Simulation summary

Crystal & Functional & Remark & log10 of the thermal desorption rate constant k$_{des}$ in s⁻¹ at 200 °C & log10 of the thermal desorption rate constant k$_{des}$ in s⁻¹ at 300 °C & log10 of the thermal desorption rate constant k$_{des}$ in s⁻¹ at 400 °C \\
\hline
SiFI3 adsorbed on Si-terminated hexagonal MoSi2(10-11) & detailed balance with unit sticking on r²SCAN+rVV10//rev-vdW-DF2 & the same calculation in rev-vdW-DF2 missed its lab check on binding energies & 10.6 & 11.7 & 12.4 \\
TaF3 adsorbed on Al-terminated Al3Ta(110) & detailed balance with unit sticking on optB88-vdW//rev-vdW-DF2 & the same calculation in rev-vdW-DF2 missed its lab check on binding energies & -17.8 & -11.7 & -7.4 \\